DFT results

vdW-DF-cx run on CuI (space group Cm, #8) finished: formation energy per atom = -0.1 eV atom⁻¹ [experiment: CuI (F-43m): formation enthalpy = -67.8 kJ/mol (298.15 K)]
r2SCAN run on Be₃CuNi₂ (space group P6/mmm, #191) finished: formation energy per atom = -0.1 eV atom⁻¹
HSE06 run on BeNa₂O₂ (space group Ibam, #72) finished: formation energy per atom = -1.9 eV atom⁻¹
r2SCAN run on MoBe₂ZnN₄ (space group Pmn2₁, #31) finished: formation energy per atom = -0.7 eV atom⁻¹
PBE run on VNbK₂F₆ (space group Fm-3m, #225) finished: formation energy per atom = -2.4 eV atom⁻¹
PBE run on TiCu₃NaS₄ (space group P-43m, #215) finished: formation energy per atom = -0.8 eV atom⁻¹
r²SCANh run on CuGaGeS4 (space group P2) finished: formation energy per atom = -0.6 eV atom⁻¹
r²SCAN+rVV10 run on Ti₅Se₄S₂Cl₈ (space group P3, #143) finished: formation energy per atom = -1.6 eV atom⁻¹
HSE06 run on MgZnSe2 (space group I-42d) finished: formation energy per atom = -1.1 eV atom⁻¹
r²SCAN+U run on CsNiO3 (space group P63/mmc) finished: formation energy per atom = -0.9 eV atom⁻¹
r2SCAN run on HgPdRhSr (space group R3m, #160) finished: formation energy per atom = -0.4 eV atom⁻¹
r²SCAN+U run on CeRb₂Br₅ (space group Pnma, #62) finished: formation energy per atom = -2.2 eV atom⁻¹
PBE run on Cr₂CuS₃Cl (space group R-3m, #166) finished: formation energy per atom = -0.7 eV atom⁻¹
r²SCAN+rVV10 run on GaAsO₃ (space group P6₃22, #182) finished: formation energy per atom = -1.7 eV atom⁻¹
PBE run on LiYPtGe (space group F-43m) finished: formation energy per atom = -0.7 eV atom⁻¹
r²SCAN+rVV10 run on Zr2PI2 (space group R-3m) finished: formation energy per atom = -1.3 eV atom⁻¹
r2SCAN run on Tc₂MnZnO₆ (space group R3, #146) finished: formation energy per atom = -1.7 eV atom⁻¹
PBE run on Ni₄Mo₂As₃ (space group Amm2, #38), no spin finished: formation energy per atom = -0.2 eV atom⁻¹
r²SCAN+rVV10 run on SrOHCl (space group P6₃mc, #186) finished: formation energy per atom = -2.4 eV atom⁻¹
HSE06 run on ZnBaSi (space group P6₃/mmc, #194) finished: formation energy per atom = -0.4 eV atom⁻¹
PBE run on Hf5Os3 (space group P63/mcm) finished: formation energy per atom = -0.4 eV atom⁻¹
r²SCAN+rVV10 run on NiCuRb₂Cl₆ (space group Cmmm, #65) finished: formation energy per atom = -1.5 eV atom⁻¹
HSE06 run on AgK₃O₂ (space group P4₂/mcm, #132) finished: formation energy per atom = -0.9 eV atom⁻¹
r2SCAN run on kesterite-type ZnCu₂SiTe₄ finished: formation energy per atom = -0.2 eV atom⁻¹
r²SCAN+U run on Fe₂BiLaO₆ (space group Imm2, #44) finished: formation energy per atom = -2.2 eV atom⁻¹
r2SCAN run on Na2O2 (space group P63/mmc) finished: formation energy per atom = -1.2 eV atom⁻¹ [experiment: Na2O2 (P-62m): formation enthalpy = -504.6 kJ/mol (298 K)]
r²SCAN+rVV10 run on AgNaRb₂Br₆ (space group I4/m, #87) finished: formation energy per atom = -1.2 eV atom⁻¹
r²SCAN+U run on FeRb₂O₃ (space group P2₁/m, #11) finished: formation energy per atom = -1.5 eV atom⁻¹
PBE run on PdRuZr₂ (space group Fm-3m, #225) finished: formation energy per atom = -0.6 eV atom⁻¹
r²SCAN+rVV10 run on Au₂AgSI (space group P4/nmm, #129) finished: formation energy per atom = -0.1 eV atom⁻¹
r²SCAN+U+rVV10 run on ZnF₂ (space group P-3m1, #164) finished: formation energy per atom = -2.5 eV atom⁻¹ [experiment: ZnF2 (P42/mnm): formation enthalpy = -764.4 kJ/mol (298 K, fluorine bomb calorimetry)]
rev-vdW-DF2 run on TaSeS (space group P6₃mc, #186) finished: formation energy per atom = -1.0 eV atom⁻¹